First-principles data

r2SCAN predicts that RuZnP in Pnma has a mean Bader charge on ruthenium atoms of -0.17 e, a mean Bader charge on zinc atoms of 0.56 e and a mean Bader charge on phosphorus atoms of -0.39 e.